{"formula": "clean rutile SnO2(110)", "case": "ordered monolayer of the thiol C6HF5S (R-SH → RS* + H*, R = pentafluorophenyl, H* on a surface anion), grafting density 1.86 molecules/nm², 2 per simulation cell", "xc": "optB88-vdW on rev-vdW-DF2 geometries", "remark": "not checked against measurements; sensitive to the slab's thickness", "reaction energy per molecule relative to the uncoated surface and gas-phase molecules (negative = favorable) [eV]": -2.59}
{"formula": "reaction Co(iPr-amd)2(g) + 4 SiH2I2(g) → CoSi2(s) + 2 SiI4(g) + 4 CH3CCH(g) + 2 CH3CN(g) + 10 H2(g) + N2(g)", "case": "iPr-amd: N,N'-diisopropylacetamidinate", "xc": "ωB97M-V with measured sublimation enthalpies and rev-vdW-DF2's formation energy of the solid", "remark": "this method missed its lab check", "reaction enthalpy ΔH at T = 298 K [eV]": 9.49}
{"formula": "orthorhombic hafnium oxide (HfO2)", "sg": "Pca21", "case": "silicon atom occupying a hafnium lattice site neighboring a silicon atom occupying a hafnium lattice site, charge -2, C1 symmetry, local vibrational mode: the 2nd highest of 7", "xc": "PBEsol at r2SCAN's lattice", "remark": "its lab check passed, but had no case like this", "harmonic frequency [cm⁻¹]": 893}
{"formula": "reaction CH3C(O)OOH + SiF3(SiH2SiH3) → CH3COOH + SiF3(OSiH2SiH3) in aqueous solution", "case": "pure water as a continuum only, non-dissociated solutes at 1 mol/L", "xc": "r2SCAN-D4/SMD//B3LYP-D4", "remark": "checked against only a few measurements", "ΔG of reaction (25 °C) [kJ/mol]": -510.8}
{"formula": "cleavage of CH3OH* into CH2OH* and H* on the (10-15) face of ruthenium predosed with 2.4 Me-amd per square nanometre", "case": "1.69 nm² cell, Me-amd: N,N'-dimethylacetamidinate", "xc": "harmonic transition-state theory on r2SCAN+rVV10//rev-vdW-DF2", "remark": "the same calculation in rev-vdW-DF2 missed its lab check on clean surfaces' barriers", "log₁₀ of the forward rate constant k_f (s⁻¹) at 200 °C": 7.7, "log₁₀ of the forward rate constant k_f (s⁻¹) at 300 °C": 8.5, "log₁₀ of the forward rate constant k_f (s⁻¹) at 400 °C": 9.1, "lg(k_rev/s⁻¹) at 300 °C, site-normalised, unit coverages": 5.5}
{"formula": "rutile-structured TiO2 with Ti-site co-substitution of 1 La and 1 P per 16-f.u. supercell", "case": "lowest in energy of the configurations sampled, zero-stress P1 structure, undistorted rutile axes a ≤ b, monodomain at 0 K with strain held fixed", "xc": "r2SCAN+rVV10 with PBEsol's Born charges and ε∞", "remark": "this method missed its lab check; the rutile cell is partly reconstructed; the rutile cell can't hold a distortion that may lower it; the cell is polar, so this may be a frozen ferroelectric's response; undoped rutile TiO2 comes out much too soft", "mean static relative permittivity": 79.7, "static dielectric constant along a": 66.0, "static permittivity ε_b": 74.2, "zero-frequency relative permittivity for E ∥ c": 98.8}
{"formula": "cubic C", "sg": "Fd-3m", "case": "substitutional technetium atom, charge 0, spin 1/2, about D2d symmetry, nucleus: C with 4 C at 1.54 to 1.56 Å, 2.96 Å from the atom with the most spin, mean of 8 alike", "xc": "hybrid DFT (HSE06)", "A_iso(¹³C) [MHz]": -1.10, "¹³C anisotropic hyperfine parameter b (A∥ = a + 2b) [MHz]": 0.67, "N↑ − N↓ in the atom's Voronoi cell [electrons]": 0.000, "l = 1 component of the spin population in the atom's PAW sphere [electrons]": -0.001}
{"formula": "the aqueous cleavage of the Si-N bond of SiF3-NHCH3 (a cluster model of SiCN) by HF2⁻", "case": "3 further explicit waters, etchant at 1 mol/L, associative path", "xc": "DLPNO-CCSD(T)/CBS//B3LYP-D4 plus ωB97M-V/SMD solvation", "remark": "this method missed its lab check", "ΔG(separated reactants → reactant complex) at 25 °C [kJ/mol]": 29.6, "ΔG(INT1, adduct) at 25 °C relative to separated reactants [kJ/mol]": -17.7, "ΔG‡ of TS2 (2 H transfers) measured from the separated reactants at 25 °C [kJ/mol]": -0.9, "relative free energy at 25 °C of the adduct formed as the second intermediate, with the sum of the isolated reactants set to zero [kJ/mol]": -61.0, "Gibbs free energy of TS3 (Si-F bond formation) relative to the separated reactants at 25 °C [kJ/mol]": -39.5, "ΔG(INT3, adduct) vs. separated reactants at 25 °C [kJ/mol]": -116.1}
{"formula": "bare W(110)", "case": "ordered monolayer of the phosphonic acid C18H39O3P (R-PO(OH)2 → RPO3H* + ½ H2, R = octadecyl), 3.54 molecules per nm², 1 per cell", "xc": "rev-vdW-DF2", "remark": "this kind of calculation missed its lab check; such changes were mostly too negative", "coating-induced work function change [eV]": -2.14}
{"formula": "monoclinic ZrO2", "sg": "P21/c", "case": "Cl on O's site next to Hf on Zr's site, charge 0, spin 1/2, on the O site with 3 Zr at a mean 2.09 Å, about C1 symmetry, nucleus: Zr with 6 O at 2.10 to 2.27 Å and 1 Cl at 2.44 Å, with the most spin", "xc": "r2SCAN on HSE06 geometries", "remark": "hardly checked against measurements for such a metal; the orbital term is left out, and may be large; the isotropic part lacks core polarization; in a test radical the isotropic part was over 25% off the all-electron value", "⁹¹Zr anisotropic hyperfine coupling constant b (A∥ = a + 2b) [MHz]": -8.42}
{"formula": "α-quartz SiO2", "case": "sulfur atom occupying an oxygen lattice site neighboring an interstitial lithium atom, total magnetic moment 0 μB for q = +1 and 1 μB for q = 0", "xc": "DFT (r2SCAN)", "remark": "one charge is never the lowest (negative U); the pair isn't bound at some charges", "mass-weighted structural difference ΔQ = (Σ m_i ΔR_i²)^½ between charge states +1 and 0 [amu^½ Å]": 7.79, "maximum atomic displacement between charge states +1 and 0 [Å]": 1.04}
{"formula": "cubic tantalum nitride (TaN)", "sg": "Fm-3m", "case": "freestanding [100]-oriented nanowire, 0.61 nm in diameter,, 12 atoms per unit cell, composition Ta6N6", "xc": "PBEsol on rescaled r2SCAN geometries", "remark": "not checked against measurements; partly reconstructed from the ideal cut", "energy per atom relative to the bulk crystal at 0 K [eV per atom]": 0.760, "excess energy normalized by the nominal surface area at 0 K [J/m2]": 1.76}